We ran r²SCAN+rVV10 on the reaction Si-O + CH3OH → Si-OCH3 + H-O of one molecule with one Si-O bond in low-k organosilicate glass (SiCOH) with a 1:1 CH3:Si ratio (Si22C22O33H66 supercell) (at one 1.64 Å bond picked for a low transition state, with the attacked Si bonded to 3 O and 1 C, and the leaving O to 2 Si at an angle of 127° to the bond) (remark: barely checked against measurements; the glass is a bond-switching model; probably about 0.2 eV too low, to judge by coupled cluster on molecules) and found that its TS energy (relative to the isolated molecule and bare glass) is 0.98 eV and its reaction barrier measured from the molecule's most stable state beside the bond is 1.56 eV. We ran ωB97X-D3(BJ) on gaseous RuH(acac)2 (acac: acetylacetonate) and found that its total dipole moment is 0.69 D. We ran r²SCAN+rVV10//rev-vdW-DF2 on CH3O on (CH3)3CN-precovered Mo(321) (3.0 (CH3)3CN/nm²) (1.67 nm² cell) (remark: the same calculation in rev-vdW-DF2 missed its lab check on clean surfaces; the layer has a lower arrangement that the search missed; the search may have missed a lower arrangement of the layer) and found that its formation energy E_f with respect to gaseous CH4, H2O and H2 is -0.73 eV. When a Mo interstitial (Mo_i) in zinc-blende BP (F-43m, #216) (neutral) is calculated with r²SCAN + T-matrix and Boltzmann transport (remark: this method missed its lab check; may not be converged in the phonon mesh; rough, as an atom is too loosely held to be harmonic), the concentration of defects at which the phonon thermal conductivity at room temperature falls by 10% is 7.1e+17 cm⁻³ and the concentration of defects at which the phonon thermal conductivity at room temperature falls by 50% is 1e+19 cm⁻³. When a freestanding 1.35-nm-diameter nanowire oriented along the [2-1-10] direction of Al3Ir (P6_3/mmc, #194) (40 atoms per repeat, as Al30Ir10) is calculated with r²SCAN, the mean bond-length relaxation (d_relaxed − d_ideal)/d_ideal from the ideal cut is -0.5 % and the greatest width of the nanowire between atomic centres is 12.6 angstrom. We ran LAK on r²SCAN geometries on a Zn atom (bonded to 4 O; 3.59 Å from the defect) at an O vacancy with one H 3.0 Å away (charge -1; as H on metal; the missing O was bonded to 1 Ga and 2 Zn; the metals nearest to the vacant site are Ga at 1.6 Å, Zn at 1.7 Å, Zn at 2.0 Å, Zn at 3.0 Å and Zn at 3.2 Å) in amorphous indium gallium zinc oxide with an atomic ratio of In:Ga:Zn = 5:1:3 (remark: such values missed their lab check; a learned potential made the glass; it may ionize in a larger cell; metals trap two of the electrons, and in HSE06 such forms are almost never as stable as charge +1) and found that its electric quadrupole interaction constant C_Q(⁶⁷Zn) is -23.1 MHz. When W replacing Hf complexed with Mg replacing Hf (W_Hf–Mg_Hf) in HfZrO4 (Pc, #7) (polar orthorhombic phase, Hf and Zr in alternate (001) planes, charge -1, spin 1/2, about C1 symmetry, nucleus: O with 2 Zr at 2.13 to 2.22 Å, 1 W at 2.15 Å and 1 Mg at 2.16 Å, 2.15 Å from the atom with the most spin) is calculated with HSE06, the smallest-magnitude principal value of the ¹⁷O hyperfine tensor is 2.71 MHz, the ¹⁷O HFC principal value Aii (second largest in magnitude) is 4.36 MHz, the ¹⁷O principal hyperfine coupling constant (largest in magnitude) is -9.63 MHz and the core spin-polarisation contribution to A_iso(¹⁷O) is 2.17 MHz. When the reaction RhCl* → Rh* + Cl* on Si-terminated MnP-type RhSi(011) (axes b < a < c) precovered with 7.6 Cl per nm² (1.58 nm² cell) is calculated with RPBE//rev-vdW-DF2 (remark: the surface itself rearranges; the layer rearranges into a higher form than its reference, and a lower one may exist; the barrier may be too high, as the path starts above the reactants' lowest state; no saddle, and the path may rise further), the barrier along the proposed path, relative to the adsorbed reactant is 2.73 eV. When OCHCC(O)O(a) → CC(O)O(a) + HCO(a) on the iridium (100) surface is calculated with harmonic transition-state theory on r²SCAN+rVV10//rev-vdW-DF2 (remark: the same calculation in rev-vdW-DF2 missed its lab check on barriers), the log10 of the forward rate coefficient in s⁻¹ at 200 °C is 0.5, the log10 of the forward rate coefficient in s⁻¹ at 300 °C is 2.8, the log10 of the forward rate coefficient in s⁻¹ at 400 °C is 4.3 and the log10 of the reverse rate constant in s⁻¹ at 300 °C, per site at unit coverages is 3.9. We ran ωB97X-D3(BJ) on the reactant-side complex (gas-phase protolysis, Ti(OH)3Cl + H2O → Ti(OH)4 + HCl) (singlet) and found that its length of the Ti–Cl bond that is cleaved in the reaction is 2.27 angstrom, its MBO(Ti–Cl) for the bond broken during the reaction is 0.92, its length of the H–O bond that is cleaved in the reaction is 0.97 angstrom, its MBO(H–O) for the bond broken during the reaction is 0.96, its Ti–O separation for the bond created by the reaction is 2.40 angstrom and its Mayer bond index of the Ti-O bond that the reaction creates is 0.29. We ran HSE06 on P on the In site complexed with Cd replacing In (P_In–Cd_In) in zinc-blende InP (F-43m, #216) (in its lowest form at each charge) and found that its relaxation volume for q = +1, EF at the VBM is -15.6 Å³, its relaxation volume in charge state +1 with the Fermi level at the conduction band minimum is -1.4 Å³, its lowest (most negative or least positive) strain derivative of the formation energy among defect orientations, (001) biaxial tension, charge state +1, Fermi level at the valence band maximum is 53 meV/%, its max. slope of formation energy vs. (001) biaxial tensile strain across orientational variants of the defect, q = +1, EF = VBM is 68 meV/%, its rate of change of the formation energy with uniaxial-stress tensile strain along [110], q = +1, Fermi energy at the valence band edge, lowest value over orientations is 23 meV/% and its maximum strain derivative of the defect formation energy over orientations, uniaxial tension along [110], charge state +1, Fermi level at the VBM is 34 meV/%. When a single W adatom on monolayer 1T-HfSe2 is calculated with r²SCAN+rVV10, the closest Se separation at the energetically most favourable adsorption site is 2.43 angstrom, the had at the global-minimum site (zero at the clean surface's outermost atom) is 0.57 angstrom, the q_Bader at the most stable adsorption site is 0.41 e and the magnitude of the adatom's Hirshfeld magnetic moment (spin only) at the lowest-energy site is 0.00 Bohr magnetons. We ran RPBE on r²SCAN geometries on vacancy-mediated Pt diffusion in CoSi2 (Fm-3m, #225) (starting from Pt on Si's site and a vacancy of Si, whose lowest pair has Pt moved to Co's site) (remark: not checked against measurements; a structure wasn't relaxed in its final electronic state; an upper bound; activation energies built on it missed their lab check) and found that its 3D migration barrier is 1.85 eV and its energy of the highest solute–vacancy exchange transition state above the lowest-energy solute–vacancy pair is 1.74 eV. We ran r²SCAN with a full core hole on an O atom (neighbours Zn at 1.94 Å (which has 4 O), In at 2.05 Å (5 O), In at 2.20 Å (6 O), In at 2.27 Å (6 O)) in amorphous In-Zn oxide (In:Zn = 5:1) (defect-free, quenched sample 7, 1 eV broadening, energy scale calibrated to ZnO's measured peak) (remark: such values missed their lab check; a learned potential made the glass) and found that its E_onset (O K-edge, σ = 0.25 Mb) is 531.37 eV, its centroid energy of the O K-edge absorption spectrum between 528 and 548 eV is 538.67 eV, its photon energy of the 1st of 3 absorption maxima at the oxygen K edge is 533.4 eV, its energy of the 2nd of 3 maxima in the oxygen K-edge X-ray absorption spectrum is 537.5 eV and its O K-edge XAS peak energy E_peak (3rd of 3) is 545.3 eV. We ran BEEF-vdW on rev-vdW-DF2 geometries on an ordered monolayer of the carboxylic acid C7HF5O2 (R-COOH → RCOO* + H*, R = pentafluorophenyl, H* on a surface anion) on uncoated GaN(10-10) substrate (3.04 molecules per nm², 1 per cell) (remark: this kind of calculation missed its lab check; such changes were mostly too negative) and found that its Φ_coated − Φ_uncoated (step in E_vac at zero band bending) is -0.25 eV. When an O atom (bonded to 2 In and 1 Ga; 2.37 Å from the defect) at an O vacancy (charge +2; the missing O was bonded to 4 In; nearest metals In at 1.8 Å, In at 2.3 Å, In at 2.5 Å, In at 2.8 Å and Ga at 3.5 Å) in a-InGaO (In:Ga = 2:1) is calculated with LAK on r²SCAN geometries (remark: such values missed their lab check; a learned potential made the glass; includes a lasting rearrangement of the glass), the ¹⁷O quadrupolar coupling constant C_Q is -5.04 MHz. We ran harmonic transition-state theory on optB88-vdW//rev-vdW-DF2 on the reaction Ti(N(CH3)2)2Cl2* → Ti(CH3NCH2)(N(CH3)2)Cl2* + H* on Al-terminated γ-TiAl(110) precovered with 3.7 N(CH3)2 per nm² (1.37 nm² cell) (remark: the same calculation in rev-vdW-DF2 missed its lab check on clean surfaces' barriers; the program warned about an electronic state; no saddle was found on the path; may be too fast, as any rise to the separated fragments isn't counted) and found that its log10 of the forward rate coefficient in s⁻¹ at 200 °C is -1.9, its log10 of the forward rate coefficient in s⁻¹ at 300 °C is 0.9, its log10 of the forward rate coefficient in s⁻¹ at 400 °C is 2.9 and its decadic logarithm of the reactive sticking coefficient at 300 °C in the absence of blocking by the layer is -10.0. When a Zn atom (bonded to 4 O; 3.86 Å from the defect) at interstitial H (charge -1; as H on metal; nearest metals Ga at 1.5 Å, Ga at 3.3 Å, Zn at 3.3 Å, Ga at 3.3 Å and Ga at 3.4 Å) in a-GaZnO (Ga:Zn = 2:1) is calculated with LAK on r²SCAN geometries (remark: such values missed their lab check; a learned potential made the glass; usually not the lowest form at this charge; includes a lasting rearrangement of the glass), the electric quadrupole interaction constant C_Q(⁶⁷Zn) is -9.2 MHz. We ran PBEsol on the band of the symmetric Hf-N stretch of N bonded to two C and Hf (mixed with the rock of CH3 bonded to N; symmetric N-C stretch of CH3 bonded to N; one mode per cell) at the reacting site after the step Ge-H* + Hf(NMe2)4 → Ge-Hf(NMe2)3* + HNMe2 on H-passivated Ge(100)-2×1 surface made up of H–Ge–Ge–H dimers (1.3 nm² cell) (remark: not checked against measurements; the product may have lower forms; rough, from few k-points) and found that its infrared band strength per cell, summed over the two in-plane axes is 45 km/mol. We ran PBEsol on r²SCAN+rVV10 geometries on a shorted capacitor of polar (Pca21) HfO2 (111) between Ru(0001) electrodes (6 cation planes thick, hcp Ru strained to fit the film, abrupt single-domain model, polarization counted from cubic fluorite, with 1/2 H added for each outermost cation at its top interface, at the top electrode) (remark: the same calculation in r2SCAN+rVV10 missed its lab check; includes any change in the interface's bonding) and found that its change in electron barrier height on polarisation reversal (pointing away from the electrode minus towards it) is 0.01 eV. When Si on Hf's site near the interface of monoclinic HfO2(001) on amorphous SiO2 (3.9 Å into the monoclinic HfO2 from interface 1, at a site bonded to 7 O) is calculated with HSE06 (remark: one site in one model; a metastable level; includes a wider rearrangement of the stack; this method missed its lab check), the ε(+1/0) − E_VBM (monoclinic HfO2) is 1.43 eV, the energy of the monoclinic HfO2 CBM above the (+1/0) defect transition level is 4.25 eV, the trap energy ET − EV for the +1/0 transition, with respect to the a-SiO2 valence band is 1.99 eV and the E_CBM(a-SiO2) − ε(+1/0) is 5.49 eV. We ran r²SCAN on an added Zn atom in a-Ta50C25N25 (relaxed from the largest voids, mean over sites) (remark: a learned potential made the glass) and found that its atoms-in-molecules (AIM) charge on Zn in its relaxed site is 0.08 e, its atomic volume of Zn at its relaxed site from Bader analysis is 12.5 Å³, its local magnetic moment of Zn in the relaxed position is 0 Bohr magnetons and its first-neighbour distance of the Zn atom at its local energy minimum is 2.08 angstrom. We ran r²SCAN on Cd on N's site in Ta4N5 (I4/m) (the lowest of the inequivalent sites, rich limits set by the pure elements or spontaneous vacancies, ignoring other compounds) (remark: not checked against measurements) and found that its dissolution energy of Cd from bulk Cd (Ta-rich) is 3.49 eV and its dissolution energy of Cd from bulk Cd (N-rich) is 5.05 eV. We ran binary-encounter-Bethe (BEB) theory on G0W0 levels//ωB97X-D3(BJ) on gaseous IrI3 (name: iridium triiodide) (remark: not checked against measurements; a ground state's spin is unsure) and found that its peak electron-impact total ionization cross section (TICS) is 23.6 Å² and its electron kinetic energy at the ionisation cross-section peak (E_peak) is 56 eV. When the reaction H(g) + CH3* → CH4(g) (abstraction by a radical) at a surface Si atom on otherwise H-covered 3C-SiC(001)-2×1 (a neighbouring Si bears H, 1.52 nm² cell) is calculated with RPBE//r²SCAN+rVV10 (remark: not checked against measurements; the surface has already gained unpaired spins), the E_ads before reaction (negative = bound) is -0.51 eV. We ran r²SCAN on HSE06 geometries on Mn on Al's site in wurtzite AlN (P63mc) (charge +2, spin 1, about C3v symmetry, nucleus: Mn with 4 N at 1.80 to 1.81 Å, part of the defect and with the most spin) (remark: transition-metal guests' couplings missed their lab check; the orbital term is left out, and may be large) and found that its A_iso(⁵⁵Mn) is -59.4 MHz and its ⁵⁵Mn dipolar HFC constant (A∥ − A_iso)/2 is 8.86 MHz. We ran r²SCAN+rVV10 on rev-vdW-DF2 geometries on an ordered monolayer of the phosphonic acid C8H19O3P (R-PO(OH)2 → RPO3H* + ½ H2, R = octyl) on adsorbate-free Cu(110) surface (3.19 molecules per nm², 2 per cell) (remark: this kind of calculation missed its lab check; such changes were mostly too negative; a thicker slab binds a little more weakly) and found that its ΔWF upon coating is -1.12 eV. When a Si atom (bonded to 2 Ge at 2.39 Å and 1 Si at 2.48 Å; 2.0 Å from the defect's centre; 4.9 Å into the Si0.5Ge0.5 from the interface) at a Si vacancy (charge 0; 3.5 Å into the Si0.5Ge0.5 from the interface) in a stack of Si0.5Ge0.5 grown pseudomorphically on Si(001) is calculated with PBEsol ΔSCF on HSE06 geometries (remark: atoms' shifts narrowly missed their lab check; one small model of the interface; the frozen core made Si's shifts 12% too large in test molecules), the Si 2p CLS vs. the same atom with the defect absent is 0.00 eV, the Si 2p core-level shift in the initial-state approximation, with respect to the same atom in the absence of the defect is 0.44 eV and the final-state contribution to the Si 2p core-level shift relative to the same atom without the defect is -0.44 eV. We ran optB86b-vdW on r²SCAN geometries on vacancy-mediated Hf diffusion in RuSi (Pm-3m, #221) (on Si's site, paired with a vacancy of Si) (remark: not checked against measurements) and found that its Eb(solute–vacancy), with Eb > 0 for attraction is 0.22 eV. When dissolved Rh in Ni3Si (Pm-3m) (rich limits set by the pure elements or spontaneous vacancies, ignoring other compounds) is calculated with RPBE on r²SCAN geometries (remark: the same calculation in r2SCAN missed its lab check; this route is in doubt), the activation energy for Ni-vacancy-mediated diffusion at equilibrium under Ni-rich conditions, referenced to the most stable site is 2.38 eV and the activation energy for Ni-vacancy-mediated diffusion at equilibrium under Si-rich conditions, referenced to the most stable site is 1.82 eV. We ran r²SCAN ΔSCF on an O vacancy complexed with Al replacing La (V_O–Al_La) in hexagonal La2O3 (P-3m1, #164) (charge 0, on the O site with 4 La at 2.37 to 2.45 Å, atom: Al with 3 O at 1.84 to 1.86 Å, part of the defect) (remark: such values missed their lab check, which had only other elements) and found that its Al 2p core-level binding energy shift relative to substitutional Al on the La site in charge state 0 is -0.91 eV, its initial-state contribution to the Al 2p core-level shift relative to substitutional Al on the La site in charge state 0 is -0.08 eV and its final-state contribution to the Al 2p core-level shift relative to Al on the La site in charge state 0 is -0.83 eV. When Au replacing Ti (Au_Ti) in antiferrodistortive SrTiO3 (charge 0, spin 1/2, about C1 symmetry, nucleus: O with 1 Ti at 1.97 Å, 1 Au at 1.99 Å and 3 Sr at 2.59 to 2.91 Å, 1.99 Å from the atom with the most spin) is calculated with r²SCAN on HSE06 geometries (remark: this charge is never the stable one; some of the distortion may be the host's own), the ¹⁷O NQCC is -8.18 MHz and the atomic spin population (Voronoi partitioning) is 0.021 electrons.